First-principles data

ordered Si2.5Ge0.5N4 (Cc), aluminum incorporated on the silicon sublattice (site 2 of 5), substituted fraction x = 1/10; DFT (LDA) (remark: doubtful); net μ_spin per cell: 0.500 μB; highest spin magnetic moment among all atomic sites: 0.201 μB
wurtzite CdTe(10-10) surface (P6_3mc), 4.0 Å slab; WC (remark: doubtful: it includes the strain energy of another functional's geometry); E_surf: 0.22 J m-2
TaN, (10-10)-cut slab, approximately 8 Å thick, with W on the outermost Ta sites; DFT-PBE; DOS within ~0.2 eV of EF: 0.754 states/eV per atom
C40 TaSi2(0001) surface, 8.8 Å slab; DFT-PBE; DOS within ~0.2 eV of EF: 0.768 states/eV per atom
Ga3PAsSb (P3m1), neutral Sb vacancy, 24-atom cell, from the pure elements; PET-OMAD-S (machine-learned potential); E_form: 1.95 eV
willemite-II Si3N4, neutral nitrogen-site vacancy, N-rich case, periodic cell with 28 atoms; DFT (LDA) (remark: doubtful: it includes the strain energy of another functional's geometry); E_form: 6.05 eV
YAlO3(11-20) surface (R-3c), 7.9 Å slab; WC (remark: doubtful: it includes the strain energy of another functional's geometry); E_surf: 1.58 J m-2
BaSi, (100)-cut slab, approximately 7 Å thick, with La on the outermost Ba sites; r2SCAN+D4; theoretical VBM–CBM gap: 0.00 eV
Nb (Im-3m), (110) surface, 18.5 Å film; EAM (force field); E_surf: 2.04 J m-2 [experiment: Nb (Im-3m): mean surface energy = 2.1 J/m² (high temperature, printed temperature unit doubtful)]
Hf3S4Se2 (P-3m1), neutral hafnium-site vacancy (next to 6 S), 36-atom simulation cell, with respect to the elemental phases; PBE+D3(BJ); E_form: 8.94 eV
ordered Sn0.375Si0.625 (P-43m), neutral silicon-site vacancy (next to 4 Si), Sn-rich case, periodic cell with 32 atoms; PET-OMat-S (machine-learned potential); E_form: 3.19 eV
HfGe2SiO8 (Pm); DFT-PBEsol; hole effective mass mh* harmonically averaged over directions: 1.514 m_e
PbFCl (Pmmn), neutral F interstitial, under -2% of biaxial strain in the (100) plane, 24-atom cell; DFT-PBEsol; maximum host-atom displacement Δr_max: 0.300 Å
Na2GeO3 (Cm), gallium incorporated on the germanium sublattice, substituted fraction x = 1/6; DFT-PBE; net μ_spin per cell: 1 μB; highest spin magnetic moment among all atomic sites: 0.373 μB
ordered Ga0.2Al0.8P0.6As0.4(1 0 0) surface (Imm2), 7.9 Å slab; MS2; VBM depth below vacuum: 5.82 eV
ordered Zr0.5Ti0.5Si(0 1 0) surface (Pmc2_1), 15.4 Å slab; BLYP (remark: doubtful: it includes the strain energy of another functional's geometry); E_surf: 1.74 J m-2
A15 Mo3Si, arsenic incorporated on the silicon sublattice, substituted fraction x = 1/8; DFT-r2SCAN; DOS within ~0.4 eV of EF: 0.469 states/eV per atom
thenardite (Na2SO4) (Fddd), nitrogen incorporated on the oxygen sublattice, substituted fraction x = 1/16; r2SCAN+rVV10; net μ_spin per cell: 1 μB; highest spin magnetic moment among all atomic sites: 0.458 μB
ordered Mg0.4Zn0.6S0.6Se0.4(11-20) surface (R3m), 3.9 Å slab; DFT-PBEsol; average nearest-neighbor distance ⟨dNN⟩: 2.318 Å; slab thickness d between the centres of the outermost atoms: 2.777 Å; smallest interatomic separation: 2.236 Å
ordered Si0.75Ge0.25O2 (C2), aluminum incorporated on the silicon sublattice (site 1 of 2), substituted fraction x = 1/12; DFT-PBE (remark: doubtful: it includes the strain energy of another functional's geometry); ΔE_sub: 2.18 eV
Y4CaCdSe8 (F-43m); DFT-PBEsol; formation energy per atom: -1.69 eV per atom
ordered Hf0.5Zr0.5WN2O2 (Cm); DFT-PBEsol (remark: doubtful: the differences between the cells may be largely numerical noise or rounding); hole effective mass mh* harmonically averaged over directions: 1.736 m_e
chalcopyrite AgGaS2 (I-42d), (110) surface, 10.0 Å film; DFT-PBEsol; VBM depth below vacuum: 5.96 eV
ordered W0.5Mo0.5SeTe (P-6m2), neutral selenium-site vacancy, calculated in a cell of 24 atoms; r2SCAN+rVV10; theoretical energy of the lowest unoccupied state relative to the highest occupied state: 0.000 eV
ordered InP0.75As0.25 (Amm2); GFN1-xTB (tight binding); V/N: 26.9 Å^3/atom
MoCo2 (Fd-3m); DFT-r2SCAN; magnetic moment per atom: 1.33 μB/atom
HT-LiCoO2, neutral interstitial hydrogen, calculated in a cell of 28 atoms; WC; net μ_spin per cell: 1 μB; highest spin magnetic moment among all atomic sites: 0.260 μB
ordered ZnSi0.75Ge0.25N2 (P1), carbon incorporated on the nitrogen sublattice (site 6 of 8), substituted fraction x = 1/16; HSE06@PBE; theoretical widest band gap in the vicinity of the Fermi level: 2.397 eV; theoretical energy of the lowest unoccupied state relative to the highest occupied state: 1.595 eV; net μ_spin per cell: 1 μB; highest spin magnetic moment among all atomic sites: 0.183 μB
ordered InAs0.4Sb0.6 (Cm); DFT-r2SCAN; lattice parameter a: 7.822 Å; b: 4.516 Å; lattice constant c: 18.60 Å
Au2PbPSb (Amm2); DFT-PBEsol; formation energy per atom: 0.06 eV per atom
GaAlP2 (P3m1), (11-20) surface, 7.8 Å film; PBE0@PBE; VBM depth below vacuum: 6.50 eV
Pb6S5Se (P-3m1); PET-OMAD-S (machine-learned potential); V/N: 26.2 Å^3/atom